When monoclinic SSeTe₄Zn₆ [C2, monoclinic] is calculated with revPBE (remark: doubtful: it includes the strain energy of another functional's geometry), the energy relative to the composition-weighted average of Zn<sub>3</sub>SeTe<sub>2</sub> and Zn<sub>3</sub>STe<sub>2</sub> in their C222 forms is 0.010 meV per atom.